| compound | space group | case | method | remark | result |
|---|---|---|---|---|---|
| MgScPd6 | P4/mmm | - | MS1 | - | calculated band gap 0.0 eV |
| BeZn2SSe2 | Imm2 | (100) surface, 7.6 Å film | DFT-HSE06 | - | calculated smallest direct gap 3.428 eV |
| HfRhCuAl | F-43m | - | optPBE-vdW | - | calculated band gap 0.0 eV |
| ordered Hf0.5Zr0.5SSe | Cm | - | GLLB-SC | - | calculated smallest direct gap 1.529 eV |
| SrPdMnGe2(100) | I-4m2 | 4.3 Å thick layer | DFT-HSE06 | doubtful: it includes the strain energy of another functional's geometry | surface energy 1.0 J/m2 |
| Sc2C | P-3m1 | Ag substituting for Sc, 25% Ag | DFT (LDA) | - | density of states within about 0.4 eV of the Fermi level 0.760 states/eV per atom |
| CsTlZn2Sb2 | P-3m1 | neutral point defect Zn(Sb), periodic cell with 24 atoms | DFT-r2SCAN | - | mean outward shift of the defect site's first shell of neighbours -0.094 Å; largest shift of a host atom 0.354 Å |
| VRh4Pt4 | I4/mmm | - | DFT-r2SCAN | - | volume 14 Å³/atom |
| Si5CGe4 | I-4 | - | DFT-r2SCAN | - | formation energy 0.1 eV/atom |
| Na4MoN2O2 | P-1 | point defect Cl(O) (4-fold site), 1-in-8 replacement | DFT (LDA) | - | net spin moment of the cell 1 μB; largest spin moment on one atom 0.567 μB |
| Ga7Al3 | C2/m | (100) surface, 22.2 Å film | HSE12s | doubtful: it includes the strain energy of another functional's geometry | surface energy 0.7 J/m2 |
| ordered BiSbS1.5Se1.5 | - | point defect P(Sb) (6-fold site) in a sheet, 1-in-12 replacement | BEEF-vdW | doubtful | ionization energy 5.8 eV |